Compound	Symmetry	Case	Theory	Remark	Result	measured
FeO3Sr2	Immm	(010) facet, t_film = 7.6 Å	PBEsol+DMFT	-	largest paramagnetic-state d-shell local moment at long times 3.821 μ_B; largest instantaneous d-shell moment m_inst 3.869 μ_B	-
HfS4Sn	C2/c	atomically thin sheet, thickness of 2 layers	WC	-	mh* (harmonic average over directions) 0.407 mₑ	-
HgKTeTl	F-43m	(110) facet, t_film = 8.5 Å	vdW-DF-cx	doubtful: it includes the strain energy of another functional's geometry	specific surface energy 0.43 J m-2	-
Al2BaS4	P4/nbm	(100) facet, t_film = 11.5 Å	HSE06	-	theoretical lowest direct bandgap 4.476 eV	bulk Al2BaS4 (cubic, Pa-3): band gap = 4.1 eV
Mg2Pd4Sc3	P-3m1	(10-10) facet, t_film = 7.9 Å	BEEF-vdW	-	E_vac − EF 3.72 eV	-
BaAu12	C2/m	neutral He interstitial, 26-atom cell	PBEsol	-	maximum atomic displacement in the host lattice 0.828 Å	-
Ta5W	Cmmm	-	r2SCAN	-	electronic DOS in a window of about ±0.4 eV centered on the Fermi energy 1.061 states/eV per atom	-
N8Sc5Y3	C2/m	neutral Sc monovacancy (V(Sc)) (site 1 of 3), supercell of 32 atoms	PBEsol	doubtful: the moment doesn't fit the electron count, so bands are partly filled on this k-mesh	total spin magnetic moment of the cell 1.342 μ_B; maximum local spin moment 0.257 μ_B	-
Y3Sc4N7	R-3m	neutral Y interstitial, 42-atom cell	PBEsol	doubtful: it relaxed to a cell whose proportions differ from the given one's by over 8%	theoretical E_LUMO − E_HOMO 0.000 eV	-
beta-Mg2O4Si	-	Ni-for-Mg substitution (Ni(Mg)) (site 2 of 3), substitution level 1/16	PBEsol+DMFT	-	largest paramagnetic-state d-shell local moment at long times 1.879 μ_B; largest instantaneous d-shell moment m_inst 1.910 μ_B	-
In3Ga2Te5	I4/mmm	(100) surface, 8.6 Å film	HSE06	doubtful: it includes the strain energy of another functional's geometry	specific surface energy 0.20 J m-2	-
Al3GeIrSnY3	P3	-	HISS	-	electronic DOS in a window of about ±0.4 eV centered on the Fermi energy 0.213 states/eV per atom	-
Hf2ZrCo3	P4/mmm	-	PBEsol	-	ΔHf -0.36 eV per atom	-
Cl6Cs2NaY	Fm-3m	neutral Cs monovacancy (V(Cs)), supercell of 30 atoms	HSE06	-	theoretical maximum gap around the Fermi energy 6.389 eV; theoretical E_LUMO − E_HOMO 0.000 eV; maximum local spin moment 0.087 μ_B	-
Al16FeMn15	Fm-3m	-	rVV10	-	electronic DOS in a window of about ±0.4 eV centered on the Fermi energy 0.924 states/eV per atom; spin polarisation of the electronic states near the Fermi level -73.33 %; maximum local spin moment 2.104 μ_B	-
purple plague (Al2Au)	Fm-3m	Sn-for-Au substitution (Sn(Au)), substitution level 1/16	r2SCAN	doubtful	electronic DOS in a window of about ±0.4 eV centered on the Fermi energy 0.280 states/eV per atom	-